{"formula": "pair of hydrogen atoms in a single oxygen vacancy in a-InGaZnO4 at a low density of 5.53 g/cm³", "xc": "DD-PBE0", "remark": "a learned potential made the glass; not checked against measurements", "standard deviation over sites of the reaction energy per H of filling the vacancy from H2 gas (charge 0 when empty and 0 when filled, Fermi level at the conduction band minimum) [eV]": 0.34, "standard deviation over sites of the reaction energy per H of filling the vacancy from H2 gas (charge +2 when empty and 0 when filled, Fermi level at the conduction band minimum) [eV]": 0.39}